Simulation summary

Crystal, Space group, System, Method, Remark, Result
SrCaZnAs2, Cmc21, "S substitutional on As (S_{As}) (6-fold site), 1 of 12 replaced", DFT-HSE06, -, calculated widest gap near the Fermi level 1.256 eV; calculated gap between filled and empty levels 0.000 eV
Mg5Zn4, I4/mmm, "(100) slab, t_film = 13.1 Å", BEEF-vdW, -, density of states within about 0.2 eV of the Fermi level 0.413 states/eV per atom
ordered W0.6Mo0.4S1.4Se0.6, Cm, -, HSE06+D3(BJ), -, calculated widest gap near the Fermi level 1.473 eV; calculated gap between filled and empty levels 1.473 eV
Sc12FeAl3, P4/mmm, -, DFT-PBEsol, -, density of states within about 0.4 eV of the Fermi level 1.305 states/eV per atom; spin polarisation near the Fermi level -3.65 %; largest spin moment on one atom 2.327 μB
BaMgLa2O5, Immm, "Sr substitutional on Ba (Sr_{Ba}), 1 of 5 replaced", DFT-r2SCAN, -, substitution energy 0.35 eV
thallous triiodide, Pnma, "(001) slab, t_film = 9.6 Å", PET-MAD-S 1.6 (machine-learned potential), -, surface energy 0.09 J/m2
Ni2AgIn2, -, "(11-20) film, about 9 Å thick, with gold in place of the outermost silver", BEEF-vdW, doubtful, density of states within about 0.2 eV of the Fermi level 0.603 states/eV per atom
CaLa4Te5, I4/m, "neutral C at an interstitial site (C_{i}), vs. pure elements, 30 atoms/cell", DFT-HSE06, doubtful: it includes the strain energy of another functional's geometry, formation energy 1.18 eV
BaPdAs, P-6m2, "(11-20) surface, 6.5 Å film", DFT-PBEsol, -, surface energy 0.91 J/m2
Hf3Pd5, P4/mmm, "(110) slab, t_film = 4.8 Å", r2SCAN+D3(BJ)-ATM, -, density of states within about 0.2 eV of the Fermi level 0.817 states/eV per atom
thortveitite-type scandium pyrosilicate, -, "Li substitutional on Si (Li_{Si}), 1 of 6 replaced", DFT-r2SCAN, -, lattice constant a 6.523 Å; lattice constant b 8.652 Å; lattice constant c 4.714 Å; mean distance from the doped site to its 4 nearest neighbours 1.888 Å; change in volume per atom 1.690 %
SnGe3, P-1, "In substituting for Sn (next to 2 Ge and 2 Sn), 1 in 8", DFT-HSE06, -, density of states within about 0.4 eV of the Fermi level 0.084 states/eV per atom
TlCdCrCl6, P312, "neutral Cl vacancy (V_{Cl}), supercell of 27 atoms", PBE0-1/3, -, calculated gap between filled and empty levels 4.017 eV; net spin moment of the cell 10 μB; largest spin moment on one atom 3.600 μB
magnesium monoxide, -, "Rh substitutional on Mg (Rh_{Mg}), 1 of 27 replaced", BEEF-vdW, doubtful: it includes the strain energy of another functional's geometry, substitution energy 5.91 eV
L-Mg2NF, -, "(110) slab, t_film = 8.9 Å", HSEsol, -, calculated smallest direct gap 1.917 eV
YScAu2Ge2, P3m1, "(11-20) slab, t_film = 6.5 Å", DFT-HSE06, -, density of states within about 0.2 eV of the Fermi level 0.180 states/eV per atom